DFT results

When the a-Hf$_{0.9}$Ti$_{0.1}$O$_{2}$/1L MoS$_{2}$ insulator-semiconductor interface is calculated with DFT-r2SCAN (remark: a learned potential made the glass; this method failed its lab check), the insulator density is 8.658 g/cm³ and the insulator's optical permittivity is 4.245.